Calculated properties

Within DFT-r2SCAN, orthorhombic Nb1 Pt1 Si1 in Pnma is found to have a ρλ product along the least favorable axis of 25.6 ×10⁻¹⁶ Ω m².
Within r2SCAN shifted to the HSE06 gap, monoclinic Cs1 F8 H2 Ru1 in C2/m is found to have a RI (long-wavelength limit) of 1.52, an optical dielectric constant of 2.30, a refractive index at 589 nm of 1.54, a long-wavelength Δn of 0.056, a birefringence at 589 nm of 0.060 and a reciprocal dispersive power of 31.